Calculated properties

r2SCAN+rVV10 predicts that triclinic C$_{20}$H$_{14}$O$_{2}$ (P$\bar{1}$) has a formation energy of -0.1 eV/atom.

r2SCAN+rVV10 gives trigonal CaAt$_{2}$ (P$\bar{3}$m1) a formation energy of -1.6 eV/atom.

r2SCAN predicts that orthorhombic NiFe$_{2}$ (Pnma) has a formation energy of 0.0 eV/atom.

r2SCAN gives hexagonal Al$_{2}$Pd$_{4}$TiHf (P$\bar{6}$m2) a formation energy of -0.8 eV/atom.